HfO5SeZr (space group Pm)
functional: rev-vdW-DF2
me*: 0.54 mₑ

C4H6N4O3S2 (space group P-1), at p = 2 GPa
functional: r2SCAN+D3(BJ)-ATM
remark: doubtful: the cell isn't fully relaxed
me*: 2.63 mₑ

La2O7Zr2 pyrochlore, under biaxial strain of +2.4% in the (111) plane, other dimensions fixed
functional: r2SCAN+SOC
remark: doubtful
me*: 1.09 mₑ

AsBGaP (space group Pmm2)
functional: r2SCAN
me*: 0.27 mₑ